Computed values

oxygen vacancy near the a-HfO2/a-In2O3 interface, interface 1, depth 1.0 Å into a-HfO2, CN(Hf) = 3, CN(In) = 1 by HISS (remark: one site in one model; one charge is only metastable; not converged with the cell's size; a lower structure may be missing; the same calculation in HSE06 missed its lab check) → E_t − E_v (+2/+1), a-In2O3 3.68 eV, E_t − E_v (+2/0), a-In2O3 3.60 eV